{"formula": "a-InGaZnO4 model prepared by cooling at 3 K/ps", "case": "O atom (bonded to 1 In, 1 Ga and 2 Zn; 3.25 Å from the defect) at an O vacancy (charge 0; the missing O was bonded to 2 Ga and 2 Zn; nearest metals Ga at 1.5 Å, Zn at 1.8 Å, Zn at 1.9 Å, Ga at 2.4 Å and Zn at 3.5 Å)", "xc": "LAK on r2SCAN geometries", "remark": "such values missed their lab check; a learned potential made the glass", "¹⁷O NMR quadrupolar coupling parameter C_Q [MHz]": -2.23}